{"formula": "WSTe", "sg": "P3̄m1, #164", "case": "free-standing 2D crystal, 5L", "xc": "PBE+D3(BJ)", "theoretical Eg (direct) [eV]": 1.480}
{"formula": "Pb₄SiGe(101) surface", "sg": "P4/mmm, #123", "case": "film 12.4 angstroms in thickness", "xc": "DFT-PBE", "near-Fermi-level density of states (DOS, window half-width ≈ 0.2 eV) [states/eV per atom]": 0.524}
{"formula": "CrB-type NiB(100) surface", "case": "film 5.8 angstroms in thickness", "xc": "DFT-PBE", "near-Fermi-level density of states (DOS, window half-width ≈ 0.2 eV) [states/eV per atom]": 0.415}
{"formula": "VO₂", "case": "thin film exposing the (100) face, ~9 Å thick", "xc": "DFT-PBEsol", "work function [eV]": 5.7}
{"formula": "Sc₂BiO₄Br", "sg": "P4/mmm, #123", "xc": "MACE-MPA-0 (machine-learned potential)", "formation energy [eV per atom]": -2.6}
{"formula": "B2 TaW(110) surface", "case": "film 9.2 angstroms in thickness", "xc": "DFT-PBE", "surface energy per unit area [J/m^2]": 2.8}
{"formula": "Sc₂SnGeSb₂Te₈", "sg": "C222, #21", "xc": "DFT-PBEsol", "formation energy [eV per atom]": -0.4}
{"formula": "Mg2Zn2Te3Se", "sg": "R3m", "xc": "MACE-MPA-0 (machine-learned potential)", "C44 [GPa]": 14.27, "highest zone-center phonon frequency of the computed cell [1/cm]": 286.3, "Poisson's ratio (Voigt–Reuss–Hill average)": 0.323, "longitudinal sound speed in the polycrystalline material [km/s]": 3.820, "vt (polycrystal) [km/s]": 1.954, "ΘD (elastic) [K]": 208.2}
{"formula": "AgAl₃", "sg": "C2/m, #12", "xc": "DFT (LDA)", "near-Fermi-level density of states (DOS, window half-width ≈ 0.2 eV) [states/eV per atom]": 0.320}
{"formula": "TiNiGe", "sg": "Pnma", "case": "neutral Ge vacancy, 24-atom cell", "xc": "DFT (LDA)", "theoretical energy gap between occupied and unoccupied states [eV]": 0.000}
{"formula": "wolframite InTaO4", "sg": "P2/c", "case": "(010) surface, 5.8 Å film", "xc": "DFT-r2SCAN", "remark": "doubtful: it includes the strain energy of another functional's geometry", "surface energy per unit area [J/m^2]": 1.0}
{"formula": "Cd₂Mg₃Zn₅Te₁₀", "sg": "Pm, #6", "xc": "DFT-HSE06", "theoretical bandgap energy [eV]": 2.1}
{"formula": "RuCuAg(100) surface", "sg": "I4mm, #107", "case": "film 5.2 angstroms in thickness", "xc": "DFT-PBEsol", "work function [eV]": 4.6}
{"formula": "Fe6PbBi", "sg": "P-6m2", "xc": "DFT-PBEsol", "net magnetic moment μ [μB/atom]": 1.8}
{"formula": "Si2CGe", "sg": "Pmm2", "xc": "GFN1-xTB (tight binding)", "near-Fermi-level density of states (DOS, window half-width ≈ 0.4 eV) [states/eV per atom]": 0.159}
{"formula": "rhombohedral Ca₃SiO₅", "case": "Cu_Ca (site 3 of 3), 1 of 9 replaced", "xc": "AM05", "theoretical largest Eg near the Fermi energy [eV]": 2.434, "theoretical energy gap between occupied and unoccupied states [eV]": 0.365}
{"formula": "Bi₂Sb₄Te₉", "case": "V_Te× (site 8 of 9) in a sheet, simulation box of 30 atoms", "xc": "HSE06@PBE", "theoretical largest Eg near the Fermi energy [eV]": 0.913, "theoretical energy gap between occupied and unoccupied states [eV]": 0.913}
{"formula": "SiO2", "sg": "P21", "case": "neutral O vacancy (site 4 of 4), 36-atom cell, O-rich", "xc": "AM05", "remark": "doubtful: it includes the strain energy of another functional's geometry", "formation energy E_f [eV]": 4.8}
{"formula": "GaAl3InSb5", "sg": "Cm", "xc": "PBE+D4", "effective mass of electrons [mₑ]": 0.05}
{"formula": "In2PAs", "sg": "R3m", "case": "(11-20) surface, 4.3 Å film", "xc": "DFT-PBE", "average distance from each atom to its closest neighbor [angstrom]": 2.549, "slab thickness between the outermost nuclei [angstrom]": 2.828, "minimum distance between any two atoms [angstrom]": 2.514}
{"formula": "AuIn₂", "sg": "Fm3̄m, #225", "case": "Ag_Au, 12.5% Ag doping", "xc": "DFT-PBEsol", "near-Fermi-level density of states (DOS, window half-width ≈ 0.4 eV) [states/eV per atom]": 0.321}
{"formula": "Ga₃ScAl₂N₆(101̄0) surface", "sg": "P31m, #157", "case": "film 9.7 angstroms in thickness", "xc": "DFT-PBEsol", "theoretical bandgap energy [eV]": 2.3}
{"formula": "SnSi₂CGe₂(010) surface", "sg": "Imm2, #44", "case": "film 7.7 angstroms in thickness", "xc": "PET-OMAD-S (machine-learned potential)", "surface energy per unit area [J/m^2]": 1.1}
{"formula": "Ba₃Sr₂Ta₂Nb₂O₁₅", "sg": "P3m1, #156", "xc": "vdW-DF", "remark": "doubtful: it includes the strain energy of another functional's geometry", "formation energy [eV per atom]": -3.2}
{"formula": "SnSb", "sg": "I-4m2", "case": "(100) surface, 11.9 Å film", "xc": "DFT-PBEsol", "surface energy per unit area [J/m^2]": 0.3}
{"formula": "TiSiC₂", "sg": "P3m1, #156", "case": "P_C (next to 1 Si and 3 Ti), at a (0001) biaxial strain of -1.5% (ordered structure's axes), site fraction 1/16", "xc": "DFT-PBEsol", "lattice constant a [angstrom]": 3.131, "lattice parameter c [angstrom]": 10.89, "doped-site bond distance d_avg, averaged over the 4 nearest neighbours [angstrom]": 2.245, "ΔV/V (per-atom volumes) [%]": 2.094}
{"formula": "Ni₃Cu₃Al₂", "sg": "P4̄m2, #115", "xc": "DFT-PBEsol", "near-Fermi-level density of states (DOS, window half-width ≈ 0.4 eV) [states/eV per atom]": 0.382}
{"formula": "HfZrSn2S8", "sg": "Pm", "xc": "rev-vdW-DF2", "remark": "doubtful: it includes the strain energy of another functional's geometry", "formation energy [eV per atom]": -1.1}
{"formula": "α′-CoFe(110) surface", "case": "film 11.9 angstroms in thickness", "xc": "DFT-PBEsol", "near-Fermi-level density of states (DOS, window half-width ≈ 0.2 eV) [states/eV per atom]": 0.663, "highest spin moment of any atom [Bohr magnetons]": 2.831}
{"formula": "CdSiMoO₆", "sg": "P312, #149", "case": "V_O×, 27-site supercell, all Δμ = 0 relative to the elemental phases", "xc": "DFT-PBE", "remark": "doubtful: it includes the strain energy of another functional's geometry", "formation energy E_f [eV]": 3.6}
{"formula": "NbWO₄", "sg": "P6̄m2, #187", "case": "V_O× (next to 3 W), 24-site supercell, all Δμ = 0 relative to the elemental phases", "xc": "DFT (LDA)", "remark": "doubtful: it includes the strain energy of another functional's geometry", "formation energy E_f [eV]": 5.4}
{"formula": "fluorite-type CrH₂", "case": "Zr_Cr, 1 of 8 replaced", "xc": "AM05", "remark": "not the ground state", "near-Fermi-level density of states (DOS, window half-width ≈ 0.4 eV) [states/eV per atom]": 0.596, "spin polarization P close to the Fermi level [%]": 15.09, "net μ_spin per cell [Bohr magnetons]": 6.955, "highest spin moment of any atom [Bohr magnetons]": 1.286}